compound & space group & case & theory & remark & ²⁷Al CQ [MHz] & quadrupolar asymmetry parameter ηQ & spin density integrated over the atom's Voronoi cell [electrons] & local s-channel spin population (PAW-sphere projection) [electrons] & spin-up minus spin-down p occupation in the atom's PAW sphere [electrons] & d-projected spin magnetization within the atom's PAW sphere [electrons] \\
\hline
wurtzite AlN & P63mc & Ga on Al's site next to Hf on Al's site, charge 0, spin 1/2, about C1 symmetry, nucleus: Al with 4 N at 1.90 to 1.92 Å, 2.98 Å from the atom with the most spin & hybrid DFT (HSE06) & - & -1.81 & 0.59 & 0.124 & 0.001 & 0.014 & 0.013 \\
α-aluminium oxide & R-3c & C(O)-Zn(Al), charge 0, spin 1/2, about C1 symmetry, nucleus: Al with 5 O at 1.87 to 1.98 Å and 1 C at 1.94 Å, 1.94 Å from the atom with the most spin & hybrid DFT (HSE06) & this charge is never the stable one & -12.3 & 0.24 & 0.000 & -0.004 & -0.005 & 0.002 \\